Simulation summary

Compound & Case & Functional & Remark & Phonon thermal conductivity at room temperature and a defect density of 1 × 10¹⁷ cm⁻³ [W/mK] & Phononic thermal conductivity at room temperature with 1 × 10¹⁸ defects per cubic centimeter [W/mK] & Phononic thermal conductivity at room temperature with 1 × 10¹⁹ defects per cubic centimetre [W/mK] & Phonon thermal conductivity at room temperature and a defect density of 1 × 10²⁰ cm⁻³ [W/mK] & 300 K lattice thermal conductivity at a defect density of 1E21 cm-3 [W/mK] \\
\hline
zincblende CSi & Mg substitutional on Si, q = -2, without phonon-carrier scattering & PBEsol (partly with r2SCAN force constants) + T-matrix and Boltzmann transport & the same calculation in r2SCAN missed its lab check on dopants that give free carriers; the defect's scattering is probably a little low; may not be converged in the phonon mesh & 482 & 478 & 444 & 318 & 164 \\